DFT results

NaSbSe2 (R-3m, no. 166) by an optimally tuned hybrid with spin-orbit coupling -> computed VBM–CBM gap 1.1 eV [experiment: NaSbSe2 (Fm-3m): band gap = 1.3 eV (298 K, approximate)]
CrCuAs2S6 (P-31c, no. 163) by HSE06 hybrid DFT -> computed VBM–CBM gap 1.5 eV
CrLiSi2O6 pyroxene (C2/c, no. 15) by HSE06 hybrid DFT -> computed VBM–CBM gap 5.3 eV
Pb3Sc5 (P6_3/mcm, no. 193) by r2SCAN+rVV10 -> computed VBM–CBM gap 0.0 eV